Calculated properties

trigonal CaAl2SiGeO8 in P3 / r2SCAN+D3(BJ)-ATM / highest zone-centre vibration of the computed cell: 1141 cm⁻¹ / energy of mixing from CaAl2Si2O8 and CaAl2Ge2O8 in the P-3 structure: 5.112 meV/atom
monoclinic BaSr2Pb3SeS5 in Cm / HSE06 hybrid DFT / highest zone-centre vibration of the computed cell: 232.2 cm⁻¹ / energy of mixing from BaSr2Pb3S6 and BaSr2Pb3Se6 in the C2/m structure: 4.103 meV/atom
orthorhombic BaCa2ZnO4 in Cmmm / DFT-LDA / highest zone-centre vibration of the computed cell: 498.8 cm⁻¹
monoclinic SrSn2TeS2 in C2 / r2SCAN meta-GGA / highest zone-centre vibration of the computed cell: 212.7 cm⁻¹
trigonal Cd3HgSn4Se4 in P3m1 / r2SCAN meta-GGA (remark: doubtful: the cells may differ in a second way, such as a distortion that only some of them made, so their differences needn't come from the stated change) / highest zone-centre vibration of the computed cell: 189.9 cm⁻¹ / energy of mixing from HgSnSe and CdSnSe in the P3m1 structure: -9.009 meV/atom
tetragonal Cs2KRbSe2 in P-4m2 / HISS / highest zone-centre vibration of the computed cell: 109.8 cm⁻¹
orthorhombic Hf3C in Immm / MACE-MPA-0 (machine-learned potential) / highest zone-centre vibration of the computed cell: 545.1 cm⁻¹
KNa3C4N4 in Pm / r2SCAN meta-GGA / highest zone-centre vibration of the computed cell: 2160 cm⁻¹ / energy of mixing from KCN and NaCN in the Pnma structure: 3.672 meV/atom
trigonal BaMg2N2 in P-3m1 / r2SCAN meta-GGA / highest zone-centre vibration of the computed cell: 505.4 cm⁻¹
K3Ag2AuCl6 in C2/m / r2SCAN meta-GGA / highest zone-centre vibration of the computed cell: 336.8 cm⁻¹
zinc-blende GaN in F-43m / GGA-PBEsol / highest zone-centre vibration of the computed cell: 668.8 cm⁻¹
monoclinic CdZn2TeSe2 in Cm / r2SCAN meta-GGA / highest zone-centre vibration of the computed cell: 210.5 cm⁻¹
tetragonal RbAuC2 in P4_2/mmc / PET-OMat-S (machine-learned potential) / highest zone-centre vibration of the computed cell: 1991 cm⁻¹
monoclinic GaAlIn2N4 in Pc / r2SCAN+D3(BJ)-ATM / highest zone-centre vibration of the computed cell: 713.6 cm⁻¹
hexagonal Lu3ScB8 in P6/mmm / HISS (remark: doubtful) / highest zone-centre vibration of the computed cell: 806.8 cm⁻¹
monoclinic Rb2V2Br3Cl3 in Pm / GGA-PBEsol (remark: not the ground state) / highest zone-centre vibration of the computed cell: 324.2 cm⁻¹
tetragonal MnAl2Te4 in I-42m, under +3.38% shear between [001] and [110] / GGA-PBEsol / highest zone-centre vibration of the computed cell: 359.7 cm⁻¹ / largest spin moment on one atom: 4.200 μB / energy relative to the unstrained cell: 2.029 meV/atom / shear stress: 0.635 GPa
cubic BaSrZnSeO6 in F-43m / PBEsol+D3(BJ) / highest zone-centre vibration of the computed cell: 682.1 cm⁻¹
ZnHgO2 in C2/c / SevenNet-0 (machine-learned potential) / highest zone-centre vibration of the computed cell: 587.0 cm⁻¹
monoclinic tantalum oxide triiodide in C2/m / r2SCAN+D3(BJ) / highest zone-centre vibration of the computed cell: 394.5 cm⁻¹
orthorhombic boron monophosphide in Fmm2 / rVV10 / highest zone-centre vibration of the computed cell: 949.3 cm⁻¹
orthorhombic La6CuNi3 in Amm2 / MACE-MPA-0 (machine-learned potential) / highest zone-centre vibration of the computed cell: 112.6 cm⁻¹
CrCo3 in Pm-3m, on the lattice of CrPd3 / PET-OMat-S (machine-learned potential) / highest zone-centre vibration of the computed cell: 96.40 cm⁻¹
trigonal cadmium monoxide in P3_221, in the unit cell of HgO / HSE06+D3(BJ) / highest zone-centre vibration of the computed cell: 426.6 cm⁻¹
NbVCl6 in I4/mmm / HSE06 hybrid DFT (remark: not the ground state) / highest zone-centre vibration of the computed cell: 375.8 cm⁻¹ / largest spin moment on one atom: 2.591 μB
BaSr2TiSn2O9 in P3m1 / r2SCAN meta-GGA / highest zone-centre vibration of the computed cell: 806.5 cm⁻¹
Y2SeOF2 in P4mm / GGA-PBEsol / highest zone-centre vibration of the computed cell: 541.5 cm⁻¹
tetragonal Ir2PdIn3 in P4/mmm / PET-OMAD-S (machine-learned potential) / highest zone-centre vibration of the computed cell: 192.6 cm⁻¹
orthorhombic Na7LiO4 in Imm2 / GGA-PBEsol / highest zone-centre vibration of the computed cell: 418.1 cm⁻¹ / energy of mixing from Li2O and Na2O in the P42/mnm structure: 24.81 meV/atom
trigonal Ag2HfBr6 in P-31m / HSE06+D3 / highest zone-centre vibration of the computed cell: 196.2 cm⁻¹
monoclinic Al3InS6 in Cm / GGA-PBEsol / highest zone-centre vibration of the computed cell: 514.3 cm⁻¹ / energy of mixing from In2S3 and Al2S3 in the I41md structure: -1.638 meV/atom
orthorhombic TiSn3O8 in C222 / r2SCAN meta-GGA / highest zone-centre vibration of the computed cell: 789.3 cm⁻¹ / energy of mixing from TiO2 and SnO2 in the I41/amd structure: 16.95 meV/atom